DFT results

ordered Ge₀.₀₆₂₅Si₀.₉₃₇₅ in Amm2, +1% biaxial strain in the (010) plane / Tersoff (force field) / volume per atom 20 Å³ per atom
La₂TiScO₆ in P4/mmm / PET-OMat-S (machine-learned potential) (remark: without LO-TO splitting) / highest Γ-point phonon frequency 707 cm^-1